Computed values

Crystal & Theory & Remark & Activation barrier from the adsorbed reactant [eV] \\
\hline
CH$_3$C(C)C(CH)CH$_3$(a) → CH$_3$C(C)CCH$_3$(a) + CH(a) on the (110) face of CsCl-prototype RuSi terminated by both Ru and Si & optB88-vdW//rev-vdW-DF2 & the same calculation in rev-vdW-DF2 missed its lab check & 1.30 \\